Calculated properties

## CdSe/Cd0.25Mg0.75Se on Cd0.6875Mg0.3125Se(001)
HSE06 with spin–orbit coupling results
conduction band step from CdSe to Cd₀.₂₅Mg₀.₇₅Se: 0.907 eV
valence band step from Cd₀.₂₅Mg₀.₇₅Se to CdSe: 0.514 eV
calculated bandgap of CdSe: 1.38 eV
calculated bandgap of Cd₀.₂₅Mg₀.₇₅Se: 2.80 eV

## β-Al₀.₂₅In₀.₂₅Ga₁.₅O₃/β-Al₀.₂₅In₀.₅Ga₁.₂₅O₃ heterojunction, coherently strained to (2̄01)-oriented β-Al₀.₂₅In₀.₅Ga₁.₂₅O₃
a dielectric-dependent hybrid with spin–orbit coupling results
conduction band step from β-Al₀.₂₅In₀.₂₅Ga₁.₅O₃ to β-Al₀.₂₅In₀.₅Ga₁.₂₅O₃: 0.0178 eV
calculated bandgap of β-Al₀.₂₅In₀.₂₅Ga₁.₅O₃: 4.72 eV
calculated bandgap of β-Al₀.₂₅In₀.₅Ga₁.₂₅O₃: 4.55 eV

## Zn0.6875Mg0.3125S/Zn0.8125Cd0.1875S0.75Se0.25 on Zn0.6875Mg0.3125S(001)
HSE06 with spin–orbit coupling results
conduction band step from Zn₀.₆₈₇₅Mg₀.₃₁₂₅S to Zn₀.₈₁₂₅Cd₀.₁₈₇₅S₀.₇₅Se₀.₂₅: -0.364 eV
valence band step from Zn₀.₈₁₂₅Cd₀.₁₈₇₅S₀.₇₅Se₀.₂₅ to Zn₀.₆₈₇₅Mg₀.₃₁₂₅S: -0.583 eV
calculated bandgap of Zn₀.₆₈₇₅Mg₀.₃₁₂₅S: 3.62 eV
calculated bandgap of Zn₀.₈₁₂₅Cd₀.₁₈₇₅S₀.₇₅Se₀.₂₅: 2.67 eV

## Si0.15625Ge0.84375/Si0.8125Ge0.0625Sn0.125 on Si0.8125Ge0.0625Sn0.125(110)
HSE06 with spin–orbit coupling results
conduction band step from Si₀.₁₅₆₂₅Ge₀.₈₄₃₇₅ to Si₀.₈₁₂₅Ge₀.₀₆₂₅Sn₀.₁₂₅: -0.370 eV
valence band step from Si₀.₈₁₂₅Ge₀.₀₆₂₅Sn₀.₁₂₅ to Si₀.₁₅₆₂₅Ge₀.₈₄₃₇₅: 0.327 eV
calculated bandgap of Si₀.₁₅₆₂₅Ge₀.₈₄₃₇₅: 0.864 eV
calculated bandgap of Si₀.₈₁₂₅Ge₀.₀₆₂₅Sn₀.₁₂₅: 0.820 eV

## ZnMgSe (Zn fraction 0.6875)/ZnSTe (Te fraction 0.5) heterojunction, coherently strained to (001)-oriented GaAs
HSE06 with spin–orbit coupling results
conduction band step from Zn₀.₆₈₇₅Mg₀.₃₁₂₅Se to ZnS₀.₅Te₀.₅: 0.357 eV
valence band step from ZnS₀.₅Te₀.₅ to Zn₀.₆₈₇₅Mg₀.₃₁₂₅Se: -0.794 eV
calculated bandgap of Zn₀.₆₈₇₅Mg₀.₃₁₂₅Se: 2.59 eV
calculated bandgap of ZnS₀.₅Te₀.₅: 2.15 eV

## In₀.₄₃₇₅Al₀.₃₇₅Ga₀.₁₈₇₅Sb/In₀.₈₇₅Ga₀.₁₂₅As₀.₂₅Sb₀.₇₅ heterojunction, coherently strained to (001)-oriented In₀.₈₁₂₅Ga₀.₁₈₇₅Sb
HSE06 with spin–orbit coupling results
remark: a layer has next to no gap
conduction band step from In₀.₄₃₇₅Al₀.₃₇₅Ga₀.₁₈₇₅Sb to In₀.₈₇₅Ga₀.₁₂₅As₀.₂₅Sb₀.₇₅: -0.644 eV
valence band step from In₀.₈₇₅Ga₀.₁₂₅As₀.₂₅Sb₀.₇₅ to In₀.₄₃₇₅Al₀.₃₇₅Ga₀.₁₈₇₅Sb: -0.0349 eV
calculated bandgap of In₀.₄₃₇₅Al₀.₃₇₅Ga₀.₁₈₇₅Sb: 0.540 eV
calculated bandgap of In₀.₈₇₅Ga₀.₁₂₅As₀.₂₅Sb₀.₇₅: -0.139 eV

## AlGaAs (Al fraction 0.9375)/AlAs heterojunction, coherently strained to (001)-oriented GaAs
HSE06 with spin–orbit coupling results
conduction band step from Al₀.₉₃₇₅Ga₀.₀₆₂₅As to AlAs: -0.0365 eV
valence band step from AlAs to Al₀.₉₃₇₅Ga₀.₀₆₂₅As: 0.0397 eV
calculated bandgap of Al₀.₉₃₇₅Ga₀.₀₆₂₅As: 1.97 eV
calculated bandgap of AlAs: 1.97 eV

## InGaP (In fraction 0.5)/In₀.₀₆₂₅Al₀.₈₁₂₅Ga₀.₁₂₅As₀.₄₃₇₅P₀.₅₆₂₅ heterojunction, coherently strained to (001)-oriented GaAs
HSE06 with spin–orbit coupling results
conduction band step from In₀.₅Ga₀.₅P to In₀.₀₆₂₅Al₀.₈₁₂₅Ga₀.₁₂₅As₀.₄₃₇₅P₀.₅₆₂₅: -0.181 eV
valence band step from In₀.₀₆₂₅Al₀.₈₁₂₅Ga₀.₁₂₅As₀.₄₃₇₅P₀.₅₆₂₅ to In₀.₅Ga₀.₅P: 0.172 eV
calculated bandgap of In₀.₅Ga₀.₅P: 1.94 eV
calculated bandgap of In₀.₀₆₂₅Al₀.₈₁₂₅Ga₀.₁₂₅As₀.₄₃₇₅P₀.₅₆₂₅: 1.93 eV